First-principles data

According to PBEsol, Au4SnSiBi4 (Pm) (+0.75% biaxial strain in the (001) plane) has an a of 5.695 Å, a b-axis lattice constant of 4.091 Å, a lattice parameter c of 10.82 Å, a crystal density of 11.66 g/cm^3, an average distance from each atom to its closest neighbor of 2.700 Å and a minimum first-shell coordination distance d_min of Si of 2.401 Å. According to HSE06, SrPdCuGe2 (strontium palladium copper germanide) (I-4m2, no. 119) has an elastic constant C33 of 126.0 GPa, an elastic constant C44 of 36.37 GPa, a Poisson's ratio (Hill) of 0.310, a speed of sound (longitudinal, polycrystalline) of 4.310 km/s, a polycrystalline shear wave velocity of 2.262 km/s and a Debye temperature from elastic constants of 280.4 K. At the PBEsol level, AlPN2 (P-4m2, no. 115) (lattice parameters set to AlBN2 values) shows a computed energy gap of 0.00 eV. At the HSE06 level, GaAl3P2As2 (Pmm2, no. 25) (at p = 1.5 GPa) shows a computed min. direct gap of 2.091 eV. At the WC level, indium monoselenide (InSe) (Pnnm, no. 58) (remark: doubtful: it relaxed to a cell whose proportions differ from the given one's by over 8%) shows a volume of 25.8 Å³/atom. According to LDA, MgZnTe2 (magnesium zinc telluride) (P-4m2, no. 115) (ε_biax = +1% in the (100) plane) has an E_strain of 1.387 meV atom⁻¹ and a mean biaxial stress (tension positive) of 0.834 GPa. At the r2SCAN+SOC level, B2 TiCo (Pm-3m) shows a magnetic moment per atom of 0.44 μB/atom. At the r²SCAN level, MgY2SiO6 (R-3, no. 148) shows a lowest ω_opt(Γ) (< 0 if imaginary) of 85.12 1/cm. According to MVS, MgZn2S2Te (Imm2, no. 44) (ε_[100] = -2.4%, uniaxial) has a computed energy gap of 2.02 eV. According to LDA, V2S3Te (P3m1) (on the lattice of Ge2S3Te) has a magnetic moment per atom of 0.19 μB/atom. At the rev-vdW-DF2 level, Cu2CdGeTe2Se2 (Fmm2, no. 42) shows a volume of 26.8 Å³/atom. According to HSE06, Cs2RbTlCl4 (I4/mmm) has a computed min. direct gap of 4.981 eV. At the BLYP level, YAlF6 (yttrium aluminum fluoride) (Fm-3m, no. 225) (ε_biax = +3% in the (001) plane) (remark: without LO-TO splitting) shows a highest optical phonon frequency at Γ of 586 1/cm. According to HSE06, Ga2AlP3 (gallium aluminum phosphide) (P3m1, no. 156) (remark: without LO-TO splitting) has a highest optical phonon frequency at Γ of 473 1/cm. At the MACE-MPA-0 (machine-learned potential) level, ZrCr2SiC4 (P3m1, no. 156) (lattice parameters set to TiCr2SiC4 values) (remark: without LO-TO splitting) shows a highest optical phonon frequency at Γ of 641 1/cm. At the HSE06 level, InGaS2Te (Cc, no. 9) (remark: doubtful: it includes the strain energy of another functional's geometry) shows an alloy formation enthalpy from the I41md parent compounds Ga2S2Te and In2S2Te of 0.357 meV atom⁻¹.